Compound & Space group & Case & Functional & Remark & Result \\
\hline
Al7InO12 & Pm & - & r2SCAN+rVV10 & - & harmonic average of the effective mass of holes over crystal directions 3.288 m_0 \\
cubic ScPtPdIn & #216 & ε$_{biax}$ = -2.4% in the (111) plane & r2SCAN & - & frequency of the lowest Γ-point optical mode (negative values denote imaginary frequencies) 75.47 cm-1 \\
hexagonal Ti$_2$RhPtGe$_2$ & #187 & - & PET-OMat-S (machine-learned potential) & - & E$_f$ -0.73 eV per atom \\
monoclinic Al$_2$In$_2$PAs$_3$ & #12 & - & PBEsol & - & computed VBM–CBM gap 0.00 eV \\
orthorhombic InAl$_2$P$_2$N & #44 & - & LDA & - & E$_f$ -0.62 eV per atom \\
SrGaAlTe4 & P4/nbm & - & Hartree-Fock & - & V/N 38.4 A^3/atom \\
orthorhombic SrMnRuAs$_2$ & #22 & - & PBEsol & not the ground state & magnetic moment per atom 0.00 μB per atom \\
Ag1 Al2 Pt1 Ti2 & #187 & - & LDA & - & near-Fermi-level density of states (DOS, window half-width ≈ 0.2 eV) 0.825 states/eV per atom \\
monoclinic BaSrTiSe$_4$ & #11 & - & PBEsol & - & compression modulus 32 GPa \\
KAgTe & P63/mmc & - & PBEsol & - & c$_{13}$ 10.99 GPa; c$_{33}$ 23.40 GPa; c$_{44}$ 11.55 GPa; ν$_{VRH}$ 0.255; polycrystalline longitudinal elastic wave velocity v$_l$ 3.137 km s⁻¹; shear sound speed (polycrystalline) 1.799 km s⁻¹ \\
tetragonal Nb$_2$VRh & #123 & - & r2SCAN & - & 300 K lattice-scattering resistivity in the basal plane 39.15 μΩ cm; phonon-limited electrical resistivity ρ$_c$ at 300 K 64.25 μΩ cm; electron-phonon mass enhancement parameter λ 0.709; electronic mean free path ℓ at 300 K 3.175 nm \\
tetragonal YRh$_4$P$_3$ & #123 & in the CaRh$_4$P$_3$ lattice & r2SCAN+SOC & - & computed VBM–CBM gap 0.00 eV \\
orthorhombic Ta$_3$W$_6$NbMo$_2$ & #71 & - & PET-OMat-S (machine-learned potential) & - & V/N 16.7 A^3/atom \\
tetragonal MgLaZn$_2$Ga & #119 & - & r2SCAN & - & V/N 20.9 A^3/atom \\
γ-Si3N4 & Fd-3m & +3% uniaxial strain along [111] & PET-OMat-S (machine-learned potential) & - & strain-induced change in total energy 16.21 meV atom⁻¹; longitudinal stress in uniaxial tension (+) or compression (−) 20.18 GPa \\
MgIn2PbCl6 & R3 & - & r2SCAN & without LO-TO splitting & highest Γ-point phonon frequency 265 cm-1 \\
rhombohedral AgAs$_3$ & #166 & - & r2SCAN+D3(BJ)-ATM & - & V/N 19.3 A^3/atom \\
tetragonal Mg$_6$AgSn & #123 & - & PBEsol & - & compression modulus 48 GPa \\
tetragonal ordered Al$_{0.5}$In$_{0.5}$O & #107 & +2% strain applied along the [110] axis & DD-r2SCANH & - & computed E$_g$^dir 4.275 eV \\
monoclinic Cs$_2$Rb$_2$IBr$_3$ & #8 & - & r2SCAN & doubtful & harmonic average of the effective mass of holes over crystal directions 2.061 m_0 \\
CaLuS2 & P4/mmm & - & r2SCAN & - & near-Fermi-level density of states (DOS, window half-width ≈ 0.2 eV) 0.267 states/eV per atom; Fermi velocity averaged over the Fermi surface 8.416 10⁵ m/s; isotropic shear modulus μ (Hill approximation) 56.91 GPa; Young's modulus E in the Hill approximation 139.8 GPa; c$_{11}$ 151.2 GPa; c$_{12}$ 80.26 GPa \\
monoclinic Fe$_5$Ir & #12 & - & PBEsol+SOC & - & near-Fermi-level density of states (DOS, window half-width ≈ 0.2 eV) 0.866 states/eV per atom; maximum atom-resolved spin moment 2.483 Bohr magnetons; maximum absolute site-resolved orbital moment m$_{orb}$ 0.092 Bohr magnetons \\
orthorhombic RuCuAl & #63 & - & HSE06 & - & near-Fermi-level density of states (DOS, window half-width ≈ 0.2 eV) 0.391 states/eV per atom; isotropic shear modulus μ (Hill approximation) 61.05 GPa; Young's modulus E in the Hill approximation 164.1 GPa; ν$_{VRH}$ 0.344; polycrystalline longitudinal elastic wave velocity v$_l$ 5.641 km s⁻¹; shear sound speed (polycrystalline) 2.748 km s⁻¹ \\
In4AlN5 & R3m & -3% uniaxial strain along [1-100] & PET-OMat-S (machine-learned potential) & without LO-TO splitting & highest Γ-point phonon frequency 724 cm-1 \\